Simulation summary

Compound	Space group	Functional	Result
Ti3Mn4P4	Immm	r²SCAN	Ti 3d partial density of states at the Fermi level per eV per Ti atom 0.87; Mn 3d partial density of states at the Fermi level per eV per Mn atom 0.70; P 3p partial density of states at the Fermi level per eV per P atom 0.094
Gd2Pt3InGa4	Cmc21	r²SCAN	Ga 4p partial density of states at the Fermi level per eV per Ga atom 0.37
La2RhZn3Ge4	P-4m2	r²SCAN	La 5d partial density of states at the Fermi level per eV per La atom 0.62; La 4f partial density of states at the Fermi level per eV per La atom 0.13; Rh 4d partial density of states at the Fermi level per eV per Rh atom 0.82; Zn 3d partial density of states at the Fermi level per eV per Zn atom 0.016; Ge 4s partial density of states at the Fermi level per eV per Ge atom 0.047; Ge 4p partial density of states at the Fermi level per eV per Ge atom 0.37
ZrRhPd	Cmmm	r²SCAN	Zr 4d partial density of states at the Fermi level per eV per Zr atom 0.26; Rh 4d partial density of states at the Fermi level per eV per Rh atom 0.26; Pd 4d partial density of states at the Fermi level per eV per Pd atom 0.075
Y2MgIr	P4/mmm	r²SCAN	Y 4d partial density of states at the Fermi level per eV per Y atom 0.66; Ir 5d partial density of states at the Fermi level per eV per Ir atom 0.63
Ba2CuAu3	Fmmm	r²SCAN	Ba 5d partial density of states at the Fermi level per eV per Ba atom 0.41; Cu 3d partial density of states at the Fermi level per eV per Cu atom 0.054; Au 5d partial density of states at the Fermi level per eV per Au atom 0.036
Rh3PdB2	Pm	r²SCAN	Rh 4d partial density of states at the Fermi level per eV per Rh atom 1.11; Pd 4d partial density of states at the Fermi level per eV per Pd atom 0.46; B 2p partial density of states at the Fermi level per eV per B atom 0.12
Pd8Ga2Sn	Immm	r²SCAN	Pd 4d partial density of states at the Fermi level per eV per Pd atom 0.23; Ga 4s partial density of states at the Fermi level per eV per Ga atom 0.073; Ga 4p partial density of states at the Fermi level per eV per Ga atom 0.32; Sn 5s partial density of states at the Fermi level per eV per Sn atom 0.092; Sn 5p partial density of states at the Fermi level per eV per Sn atom 0.32